Computed values

MnFeNi6 (space group P4/mmm), -1.2% biaxial strain in the (110) plane | GGA-PBE | cell length a 3.551 angstrom | lattice parameter c 7.026 angstrom | crystal density 8.680 g/cc | mean nearest-neighbour distance 2.480 angstrom | shortest Ni nearest-neighbour distance 2.478 angstrom | maximum first-shell Ni–neighbour separation r_max 2.536 angstrom
SnPtS4 (space group P3m1) | GW (G₀W₀@LDA) | calculated energy gap 1.26 eV